First-principles data

At the r²SCAN molecular dynamics level, the Si primary knock-on atom (PKA) in cubic Si (space group Fd-3m) (bonded to 4 Si, 144-atom cell at 0 K, kicked along [0.72 1 0.27], 24° from pointing at a bonded neighbour, on a line that passes 1.0 Å from the Si atom 2.1 Å ahead, one trajectory after a recoil of 20.6 eV) (remark: from the last frame, without relaxing) shows a number of vacant Si sites left of 1, a number of atoms left out of place (interstitial, shifted or on another element's site) of 1, a number of atoms that took a like atom's site of 0.00 and a final distance of the struck atom from its site of 0.9 Å.